Relaxed structures from a DFT study of F on N's site next to Ge on Ga's site in GaN (P63mc)

They can include metastable forms and reference structures, such as a clean host or a free molecule. Learned potentials proposed many of the starting structures, and made any amorphous part.

A periodic cell (FGa77GeN77, charge +1), relaxed in HSE06:
156
Lattice="11.1438 -2.7574 5.1846 -1.592 -8.2721 10.3692 6.3679 -5.5148 -10.3692" pbc="T T T"
N 7.966 -6.435 -8.418
Ga 6.385 -7.357 -7.772
N 6.365 -7.349 -5.827
N 9.548 -7.349 -5.824
N 12.735 -7.304 -5.79
N 4.766 -4.592 -5.847
Ga 6.376 -9.187 -5.19
Ga 9.557 -9.186 -5.184
Ga 4.773 -6.429 -5.19
Ga 7.956 -6.433 -5.186
Ga 11.122 -6.414 -5.171
N 6.371 -9.192 -3.234
N 9.554 -9.189 -3.23
N 12.736 -9.181 -3.229
N 15.924 -9.183 -3.244
N 4.771 -6.436 -3.237
N 7.952 -6.435 -3.235
N 11.123 -6.429 -3.224
N 3.183 -3.679 -3.234
N 6.359 -3.677 -3.239
Ga 4.78 -10.105 -2.614
Ga 7.966 -10.11 -2.595
Ga 11.142 -10.108 -2.591
Ga 14.315 -10.107 -2.586
Ga 6.363 -7.352 -2.599
Ga 9.539 -7.353 -2.59
Ga 12.703 -7.346 -2.58
Ga 15.888 -7.336 -2.614
Ga 4.772 -4.598 -2.594
Ga 7.947 -4.598 -2.603
N 4.769 -10.124 -0.653
N 6.444 -12.867 -0.631
N 7.966 -10.11 -0.639
N 11.147 -10.112 -0.637
N 14.329 -10.11 -0.64
N 3.186 -7.381 -0.639
N 6.363 -7.358 -0.644
N 9.549 -7.353 -0.637
N 12.732 -7.356 -0.633
N 4.78 -4.605 -0.639
N 7.949 -4.605 -0.648
N 11.152 -4.603 -0.642
N 3.198 -1.847 -0.639
Ga 4.948 -11.882 0.042
Ga 8.019 -11.945 0.007
Ga 11.161 -11.947 0.005
Ga 14.333 -11.947 0
Ga 6.381 -9.182 -0.005
Ga 9.557 -9.189 0.001
Ga 12.735 -9.192 0.003
Ga 4.772 -6.442 -0.002
Ga 7.956 -6.441 -0.005
Ga 11.142 -6.44 0.002
Ga 14.322 -6.431 -0.004
Ga 3.192 -3.686 0
Ga 6.366 -3.68 -0.002
Ga 9.551 -3.708 -0.045
Ga 1.614 -0.933 -0.001
N 4.769 -11.957 1.942
N 6.362 -9.199 1.947
N 9.554 -3.713 1.918
N 9.562 -14.707 1.961
N 11.151 -11.957 1.963
N 14.323 -11.958 1.959
N 7.963 -11.949 1.959
N 3.176 -9.196 1.956
N 9.551 -9.197 1.954
N 12.736 -9.201 1.955
N 1.595 -6.435 1.952
N 4.776 -6.434 1.952
N 7.958 -6.441 1.952
N 11.146 -6.446 1.954
N 3.188 -3.677 1.954
N 6.37 -3.669 1.959
Ga 6.379 -12.878 2.6
Ga 9.554 -12.868 2.601
Ga 12.735 -12.87 2.61
Ga 4.768 -10.101 2.599
Ga 7.959 -10.111 2.595
Ga 11.143 -10.114 2.596
Ga 14.327 -10.115 2.591
Ga 3.185 -7.351 2.592
Ga 6.364 -7.357 2.587
Ga 9.553 -7.36 2.591
Ga 12.741 -7.363 2.588
Ga 1.6 -4.599 2.594
Ga 4.777 -4.596 2.592
Ga 7.953 -4.604 2.57
Ga 11.156 -4.615 2.591
Ga 3.192 -1.842 2.594
Ga 6.369 -1.837 2.609
N 6.358 -12.865 4.545
N 4.772 -10.11 4.544
N 7.952 -10.106 4.548
N 11.138 -10.109 4.549
N 6.365 -7.352 4.541
N 9.552 -7.356 4.547
N 12.758 -7.381 4.542
N 3.193 -7.348 4.544
N 1.599 -4.593 4.547
N 4.79 -4.581 4.546
N 7.961 -4.585 4.53
N 9.533 -12.858 4.552
N 12.692 -12.888 4.579
N 1.59 -10.103 4.554
N 11.182 -4.665 4.553
Ge 12.827 -14.755 5.187
Ga 14.312 -11.968 5.193
Ga 4.764 -11.949 5.178
Ga 7.945 -11.941 5.188
Ga 11.114 -11.941 5.197
Ga 3.183 -9.185 5.186
Ga 6.363 -9.191 5.185
Ga 9.545 -9.194 5.186
Ga 12.742 -9.212 5.184
Ga 7.953 -6.451 5.178
Ga 11.172 -6.49 5.188
Ga 1.603 -6.431 5.183
Ga 4.779 -6.424 5.182
Ga 9.578 -3.868 5.226
Ga 6.371 -3.653 5.193
N 12.68 -14.673 7.148
N 7.95 -11.945 7.144
N 11.128 -11.936 7.144
N 3.185 -9.189 7.138
N 6.366 -9.188 7.141
N 9.547 -9.185 7.143
N 1.604 -6.433 7.137
N 4.781 -6.428 7.135
N 7.961 -6.423 7.129
N 11.15 -6.437 7.14
Ga 9.545 -12.865 7.776
Ga 12.714 -12.842 7.79
Ga 1.598 -10.114 7.775
Ga 4.773 -10.113 7.77
Ga 7.957 -10.107 7.775
Ga 11.144 -10.102 7.772
Ga 0.024 -7.355 7.776
Ga 3.196 -7.352 7.776
Ga 6.369 -7.347 7.77
Ga 9.552 -7.344 7.769
N 4.779 -10.116 9.727
N 7.966 -10.113 9.745
N 11.159 -10.111 9.724
N 3.216 -7.359 9.731
N 6.379 -7.35 9.727
N 9.557 -7.34 9.721
Ga 6.358 -9.185 10.339
Ga 9.581 -9.176 10.324
Ga 11.143 -11.945 10.373
Ga 3.193 -9.195 10.372
N 11.142 -11.949 12.332
N 6.375 -9.196 12.325
N 9.584 -9.179 12.287
Ga 7.99 -10.129 12.687
F 8.683 -10.534 14.539

A periodic cell (FGa77GeN77, charge +3), relaxed in HSE06:
156
Lattice="11.1438 -2.7574 5.1846 -1.592 -8.2721 10.3692 6.3679 -5.5148 -10.3692" pbc="T T T"
N 7.954 -6.423 -8.418
Ga 6.371 -7.35 -7.784
N 6.373 -7.352 -5.815
N 12.732 -7.353 -5.814
N 9.552 -7.338 -5.834
N 4.774 -4.596 -5.824
Ga 6.35 -9.188 -5.202
Ga 4.776 -6.427 -5.184
Ga 7.953 -6.427 -5.226
Ga 11.152 -6.429 -5.225
N 6.359 -9.184 -3.24
N 12.745 -9.184 -3.238
N 15.929 -9.184 -3.234
N 8.007 -6.462 -3.216
N 11.096 -6.464 -3.215
N 4.793 -6.436 -3.228
N 3.185 -3.68 -3.225
N 6.362 -3.685 -3.233
F 9.551 -8.996 -3.14
Ga 4.724 -10.118 -2.591
Ga 14.378 -10.117 -2.591
Ga 6.342 -7.364 -2.567
Ga 12.764 -7.363 -2.566
Ga 15.92 -7.347 -2.593
Ga 4.77 -4.596 -2.582
Ga 7.949 -4.532 -2.579
Ga 7.701 -10.259 -2.494
Ga 11.401 -10.258 -2.494
Ge 9.552 -7.121 -2.515
N 9.553 -7.342 -0.7
N 6.369 -12.863 -0.642
N 4.778 -10.108 -0.643
N 7.955 -10.111 -0.634
N 11.151 -10.11 -0.634
N 14.328 -10.107 -0.64
N 3.185 -7.356 -0.639
N 6.372 -7.356 -0.634
N 12.735 -7.354 -0.632
N 4.777 -4.596 -0.626
N 7.964 -4.596 -0.642
N 11.143 -4.596 -0.641
N 3.185 -1.839 -0.626
Ga 7.959 -11.978 0.027
Ga 11.144 -11.977 0.026
Ga 4.771 -11.949 0.002
Ga 14.324 -11.949 -0.004
Ga 6.343 -9.184 0.03
Ga 9.552 -9.215 -0.006
Ga 12.761 -9.18 0.031
Ga 4.763 -6.435 0
Ga 7.918 -6.408 0.025
Ga 11.187 -6.409 0.027
Ga 14.34 -6.427 0.009
Ga 3.182 -3.677 0.003
Ga 6.366 -3.667 -0.002
Ga 1.586 -0.92 -0.007
N 14.317 -11.942 1.947
N 9.553 -9.184 1.923
N 1.59 -6.448 1.947
N 9.563 -14.698 1.952
N 4.771 -11.945 1.954
N 7.959 -11.948 1.964
N 11.141 -11.944 1.961
N 3.183 -9.195 1.954
N 6.369 -9.194 1.962
N 12.74 -9.188 1.964
N 4.78 -6.447 1.952
N 7.966 -6.437 1.95
N 11.14 -6.44 1.951
N 3.184 -3.679 1.99
N 6.381 -3.674 1.952
N 9.556 -3.676 1.954
Ga 1.559 -4.616 2.54
Ga 4.809 -4.615 2.544
Ga 3.186 -1.803 2.532
Ga 6.359 -12.857 2.593
Ga 9.553 -12.862 2.597
Ga 12.731 -12.868 2.596
Ga 4.771 -10.111 2.597
Ga 7.962 -10.108 2.593
Ga 11.145 -10.106 2.593
Ga 14.329 -10.111 2.598
Ga 3.183 -7.362 2.587
Ga 6.372 -7.359 2.598
Ga 9.553 -7.356 2.598
Ga 12.74 -7.351 2.606
Ga 7.972 -4.594 2.594
Ga 11.14 -4.598 2.596
Ga 6.376 -1.835 2.587
N 14.327 -15.623 4.546
N 12.736 -12.868 4.546
N 1.592 -10.112 4.547
N 4.776 -10.111 4.549
N 7.964 -10.11 4.541
N 11.139 -10.11 4.541
N 3.184 -7.354 4.546
N 6.37 -7.353 4.548
N 9.55 -7.356 4.542
N 1.575 -4.605 4.542
N 4.793 -4.605 4.544
N 7.962 -4.597 4.547
N 11.143 -4.596 4.544
N 6.368 -12.869 4.555
N 9.551 -12.872 4.557
N 12.735 -7.352 4.558
Ga 3.183 -3.681 4.793
Ga 12.742 -14.701 5.182
Ga 4.769 -11.945 5.179
Ga 7.96 -11.941 5.177
Ga 11.149 -11.945 5.177
Ga 14.323 -11.95 5.187
Ga 3.185 -9.197 5.184
Ga 6.37 -9.197 5.176
Ga 9.553 -9.191 5.185
Ga 12.733 -9.198 5.175
Ga 1.591 -6.454 5.167
Ga 4.776 -6.454 5.167
Ga 7.963 -6.437 5.182
Ga 11.137 -6.432 5.178
Ga 6.386 -3.673 5.168
Ga 9.557 -3.673 5.178
N 12.718 -14.708 7.138
N 7.959 -11.952 7.136
N 11.145 -11.957 7.133
N 3.181 -9.19 7.141
N 6.366 -9.204 7.131
N 9.551 -9.194 7.138
N 1.598 -6.441 7.129
N 4.766 -6.44 7.13
N 7.953 -6.433 7.138
N 11.132 -6.429 7.136
Ga 12.741 -12.868 7.78
Ga 9.562 -12.806 7.79
Ga 1.594 -10.117 7.785
Ga 4.771 -10.109 7.775
Ga 7.963 -10.103 7.777
Ga 11.141 -10.112 7.773
Ga -0.028 -7.39 7.778
Ga 3.182 -7.37 7.793
Ga 6.39 -7.392 7.776
Ga 9.547 -7.359 7.773
N 4.78 -10.109 9.727
N 7.96 -10.111 9.728
N 11.142 -10.112 9.729
N 6.364 -7.351 9.725
N 9.549 -7.353 9.729
N 3.184 -7.349 9.735
Ga 7.962 -11.939 10.379
Ga 11.153 -11.947 10.37
Ga 3.19 -9.196 10.364
Ga 6.37 -9.194 10.371
Ga 9.549 -9.193 10.366
N 11.145 -11.962 12.321
N 6.369 -9.188 12.323
N 9.555 -9.19 12.321
Ga 7.956 -10.11 12.963

A periodic cell (FGa77GeN77, charge +3), relaxed in HSE06:
156
Lattice="11.1438 -2.7574 5.1846 -1.592 -8.2721 10.3692 6.3679 -5.5148 -10.3692" pbc="T T T"
N 7.965 -6.435 -8.412
Ga 6.398 -7.37 -7.754
N 4.774 -4.596 -5.856
N 6.374 -7.352 -5.82
N 9.56 -7.36 -5.83
N 12.787 -7.328 -5.811
Ga 6.382 -9.191 -5.185
Ga 4.78 -6.435 -5.185
Ga 7.962 -6.437 -5.179
Ga 11.087 -6.414 -5.172
N 6.373 -9.193 -3.232
N 9.557 -9.193 -3.232
N 12.742 -9.194 -3.228
N 15.922 -9.199 -3.229
N 4.778 -6.436 -3.237
N 7.966 -6.438 -3.233
N 11.149 -6.438 -3.236
N 3.19 -3.68 -3.237
N 6.367 -3.684 -3.238
Ga 4.787 -10.097 -2.61
Ga 7.967 -10.112 -2.597
Ga 11.135 -10.12 -2.589
Ga 14.312 -10.128 -2.565
Ga 6.371 -7.35 -2.601
Ga 9.545 -7.361 -2.588
Ga 12.697 -7.381 -2.569
Ga 15.944 -7.368 -2.601
Ga 4.779 -4.6 -2.593
Ga 7.956 -4.601 -2.602
N 6.374 -12.88 -0.649
N 4.778 -10.104 -0.648
N 7.963 -10.115 -0.64
N 11.149 -10.111 -0.638
N 14.334 -10.114 -0.632
N 3.184 -7.374 -0.643
N 9.558 -7.356 -0.639
N 12.748 -7.355 -0.645
N 6.37 -7.346 -0.647
N 4.778 -4.601 -0.64
N 7.957 -4.603 -0.645
N 11.158 -4.607 -0.643
N 3.183 -1.84 -0.639
Ga 9.556 -3.716 -0.052
Ga 14.337 -11.951 -0.004
Ga 8.009 -11.946 -0.002
Ga 11.15 -11.944 -0.005
Ga 3.212 -9.176 0.023
Ga 6.404 -9.155 -0.001
Ga 9.56 -9.191 -0.001
Ga 12.739 -9.197 0.004
Ga 4.779 -6.434 -0.003
Ga 7.966 -6.439 -0.006
Ga 11.148 -6.444 0
Ga 14.335 -6.437 0.004
Ga 3.193 -3.681 -0.002
Ga 6.367 -3.686 -0.01
Ga 1.61 -0.93 0.014
Ga 5.037 -11.803 0.097
N 7.962 -11.952 1.949
N 6.37 -9.198 1.948
N 1.599 -6.437 1.948
N 4.782 -6.437 1.95
N 9.557 -3.699 1.949
N 9.559 -14.709 1.959
N 11.149 -11.954 1.96
N 14.33 -11.957 1.961
N 4.784 -11.948 1.957
N 3.19 -9.196 1.956
N 9.554 -9.196 1.952
N 12.74 -9.196 1.951
N 7.964 -6.44 1.951
N 11.15 -6.44 1.952
N 3.189 -3.68 1.95
N 6.374 -3.676 1.959
Ga 12.739 -12.861 2.549
Ga 6.364 -1.846 2.548
Ga 6.397 -12.884 2.618
Ga 9.554 -12.868 2.587
Ga 4.785 -10.087 2.622
Ga 7.967 -10.11 2.594
Ga 11.148 -10.105 2.584
Ga 14.333 -10.106 2.585
Ga 6.37 -7.356 2.587
Ga 9.557 -7.36 2.585
Ga 12.746 -7.359 2.584
Ga 3.191 -7.341 2.595
Ga 1.601 -4.6 2.591
Ga 4.775 -4.601 2.586
Ga 7.952 -4.612 2.572
Ga 11.165 -4.61 2.572
Ga 3.191 -1.85 2.586
N 9.554 -12.869 4.546
N 1.599 -10.118 4.539
N 7.965 -10.111 4.547
N 11.155 -10.112 4.541
N 3.192 -7.354 4.543
N 6.363 -7.363 4.541
N 9.56 -7.353 4.544
N 12.752 -7.363 4.537
N 1.6 -4.597 4.543
N 4.791 -4.584 4.542
N 7.954 -4.602 4.535
N 11.158 -4.596 4.535
F 14.161 -15.529 4.634
N 6.372 -12.871 4.553
N 12.74 -12.925 4.559
N 4.779 -10.115 4.554
Ga 4.776 -11.953 5.185
Ga 7.953 -11.94 5.193
Ga 11.099 -11.91 5.195
Ga 3.19 -9.189 5.189
Ga 6.372 -9.199 5.193
Ga 9.553 -9.194 5.185
Ga 12.748 -9.195 5.184
Ga 7.946 -6.484 5.182
Ga 11.171 -6.479 5.182
Ga 1.606 -6.433 5.182
Ga 4.778 -6.436 5.182
Ga 3.186 -3.684 5.187
Ga 6.366 -3.709 5.208
Ge 12.538 -14.593 5.259
Ga 9.555 -3.977 5.28
N 12.73 -14.703 7.073
N 7.965 -11.951 7.147
N 11.149 -11.954 7.132
N 3.185 -9.194 7.136
N 6.373 -9.195 7.149
N 9.556 -9.194 7.143
N 1.598 -6.436 7.137
N 4.781 -6.434 7.133
N 7.965 -6.432 7.131
N 11.151 -6.433 7.13
Ga 9.553 -12.87 7.778
Ga 12.741 -12.821 7.799
Ga 1.602 -10.118 7.774
Ga 4.772 -10.119 7.764
Ga 7.965 -10.112 7.777
Ga 11.154 -10.103 7.772
Ga 0.024 -7.365 7.757
Ga 3.193 -7.358 7.768
Ga 6.368 -7.352 7.768
Ga 9.559 -7.351 7.769
N 4.769 -10.12 9.724
N 11.162 -10.118 9.724
N 3.198 -7.361 9.727
N 6.374 -7.344 9.726
N 9.562 -7.344 9.725
N 7.968 -10.113 9.764
Ga 6.342 -9.179 10.304
Ga 9.591 -9.176 10.317
Ga 11.151 -11.953 10.366
Ga 3.183 -9.197 10.362
N 11.149 -11.953 12.32
N 6.359 -9.187 12.309
N 9.573 -9.185 12.318
Ga 7.969 -10.116 12.568

A periodic cell (FGa77GeN77, charge +2, net moment 1 μB), relaxed in HSE06:
156
Lattice="11.1438 -2.7574 5.1846 -1.592 -8.2721 10.3692 6.3679 -5.5148 -10.3692" pbc="T T T"
N 7.966 -6.435 -8.419
Ga 6.39 -7.361 -7.768
N 4.768 -4.593 -5.857
N 6.366 -7.351 -5.828
N 9.545 -7.354 -5.829
N 12.73 -7.311 -5.798
Ga 6.379 -9.189 -5.19
Ga 4.775 -6.431 -5.19
Ga 7.952 -6.434 -5.185
Ga 11.086 -6.408 -5.168
N 6.373 -9.194 -3.235
N 9.556 -9.191 -3.233
N 12.738 -9.186 -3.229
N 15.922 -9.186 -3.248
N 4.774 -6.437 -3.239
N 7.955 -6.436 -3.236
N 11.129 -6.431 -3.228
N 3.188 -3.682 -3.238
N 6.363 -3.68 -3.24
Ga 4.785 -10.105 -2.614
Ga 7.967 -10.112 -2.598
Ga 11.139 -10.115 -2.591
Ga 14.316 -10.115 -2.581
Ga 6.366 -7.353 -2.602
Ga 9.537 -7.357 -2.589
Ga 12.689 -7.365 -2.57
Ga 15.912 -7.35 -2.612
Ga 4.777 -4.6 -2.594
Ga 7.951 -4.6 -2.602
N 4.769 -10.125 -0.652
N 6.431 -12.881 -0.647
N 7.964 -10.115 -0.642
N 11.148 -10.113 -0.639
N 14.331 -10.112 -0.64
N 3.187 -7.38 -0.642
N 6.366 -7.357 -0.647
N 9.552 -7.356 -0.639
N 12.738 -7.357 -0.637
N 4.783 -4.606 -0.641
N 7.955 -4.606 -0.646
N 11.156 -4.606 -0.642
N 3.2 -1.848 -0.641
Ga 8.02 -11.949 -0.001
Ga 11.16 -11.947 -0.001
Ga 14.337 -11.95 -0.003
Ga 3.19 -9.196 0.016
Ga 6.389 -9.175 -0.006
Ga 9.558 -9.192 -0.002
Ga 12.738 -9.197 0.003
Ga 4.776 -6.441 -0.003
Ga 7.96 -6.442 -0.006
Ga 11.143 -6.443 0
Ga 14.327 -6.434 -0.001
Ga 3.197 -3.687 -0.003
Ga 6.369 -3.684 -0.005
Ga 9.555 -3.711 -0.044
Ga 1.621 -0.937 0.002
Ga 5.004 -11.863 0.053
N 4.771 -11.954 1.937
N 6.364 -9.199 1.945
N 1.597 -6.436 1.95
N 4.78 -6.435 1.95
N 9.562 -3.712 1.932
N 9.562 -14.707 1.959
N 7.961 -11.951 1.952
N 11.15 -11.957 1.961
N 14.328 -11.96 1.96
N 3.181 -9.196 1.955
N 9.552 -9.198 1.952
N 12.739 -9.202 1.952
N 7.961 -6.441 1.951
N 11.15 -6.448 1.951
N 3.19 -3.679 1.951
N 6.374 -3.672 1.96
Ga 6.385 -12.881 2.604
Ga 9.552 -12.867 2.594
Ga 12.737 -12.866 2.579
Ga 4.776 -10.098 2.604
Ga 7.961 -10.111 2.592
Ga 11.145 -10.11 2.588
Ga 14.331 -10.113 2.587
Ga 6.367 -7.357 2.586
Ga 9.555 -7.361 2.587
Ga 12.746 -7.365 2.585
Ga 3.189 -7.345 2.593
Ga 1.601 -4.599 2.591
Ga 4.777 -4.599 2.588
Ga 7.956 -4.608 2.57
Ga 11.168 -4.62 2.578
Ga 3.191 -1.846 2.588
Ga 6.367 -1.841 2.579
F 14.793 -15.896 4.339
N 6.361 -12.867 4.545
N 9.535 -12.86 4.549
N 1.596 -10.109 4.548
N 4.776 -10.112 4.544
N 7.957 -10.106 4.545
N 11.143 -10.104 4.544
N 3.195 -7.351 4.542
N 6.367 -7.354 4.54
N 9.556 -7.351 4.544
N 12.761 -7.377 4.538
N 1.6 -4.595 4.543
N 4.792 -4.581 4.544
N 7.964 -4.583 4.532
N 11.187 -4.644 4.538
N 12.696 -12.883 4.572
Ge 12.63 -14.645 5.235
Ga 4.767 -11.949 5.179
Ga 7.942 -11.937 5.189
Ga 11.091 -11.913 5.2
Ga 3.189 -9.187 5.187
Ga 6.366 -9.192 5.187
Ga 9.545 -9.189 5.185
Ga 12.746 -9.205 5.183
Ga 7.952 -6.461 5.179
Ga 11.178 -6.488 5.182
Ga 1.607 -6.432 5.18
Ga 4.781 -6.429 5.182
Ga 9.589 -3.921 5.237
Ga 3.187 -3.677 5.185
Ga 6.369 -3.679 5.201
N 12.687 -14.678 7.124
N 7.955 -11.947 7.144
N 11.133 -11.94 7.14
N 3.189 -9.193 7.137
N 6.37 -9.191 7.143
N 9.55 -9.187 7.141
N 1.608 -6.435 7.134
N 4.785 -6.431 7.134
N 7.964 -6.426 7.129
N 11.151 -6.434 7.133
Ga 9.544 -12.865 7.78
Ga 12.724 -12.821 7.799
Ga 1.605 -10.119 7.773
Ga 4.777 -10.116 7.77
Ga 7.96 -10.109 7.777
Ga 11.147 -10.098 7.773
Ga 0.034 -7.363 7.762
Ga 3.199 -7.356 7.771
Ga 6.371 -7.351 7.771
Ga 9.556 -7.346 7.768
N 4.782 -10.118 9.73
N 11.162 -10.114 9.724
N 3.215 -7.362 9.728
N 6.38 -7.352 9.73
N 9.561 -7.344 9.722
N 7.97 -10.115 9.752
Ga 6.36 -9.187 10.334
Ga 9.586 -9.178 10.324
Ga 11.147 -11.949 10.369
Ga 3.194 -9.197 10.366
N 11.151 -11.954 12.324
N 6.381 -9.2 12.336
N 9.587 -9.187 12.301
Ga 7.998 -10.134 12.666
